First-principles data

amorphous phase of In-Ga-Zn-O with 5:1:6 cation stoichiometry, Ga atom (bonded to 4 O; 3.61 Å from the defect) at an O vacancy (charge 0; the missing O was bonded to 3 In; nearest metals In at 1.5 Å, In at 2.2 Å, In at 2.6 Å, In at 3.5 Å and Zn at 3.5 Å)
functional: LAK on r2SCAN geometries
remark: such values missed their lab check; a learned potential made the glass; includes a lasting rearrangement of the glass
⁷¹Ga QCC (C_Q): 26.4 MHz